First-principles data

We ran r2SCAN meta-GGA on Zn$_{2}$Au$_{8}$Sb in C2/m, No. 12 and found that its formation enthalpy is -0.06 eV per atom.

We ran r2SCAN meta-GGA on Sc$_{2}$Y$_{2}$Ge$_{2}$N in I4/mmm, No. 139 (remark: metallic, and in good metals electrons carry most of the heat) and found that its electronic part of the thermal conductivity at 300 K derived from the electrical resistivity via the W–F law is 6.6 W/(m·K), its Pugh ratio (K/G) is 1.50, its longitudinal sound velocity is 6.09 km s⁻¹, its v$_{t}$ is 3.61 km s⁻¹, its v$_{m}$ is 4.00 km s⁻¹, its characteristic Debye temperature Θ is 439 K and its κ$_{min}$ is 1.0 W/(m·K).

When ScAcO$_{2}$Se in P4mm, No. 99 is calculated with r2SCAN meta-GGA, the m$_{n}$* parallel to the (001) plane is 3.0 m0 and the electron effective mass m$_{e}$* along the c direction is 0.31 m0.

When BaK$_{2}$S$_{12}$O$_{12}$ in P2/c, No. 13 is calculated with r²SCAN with spin–orbit coupling, the r2SCAN band gap with spin-orbit coupling is 3.08 eV.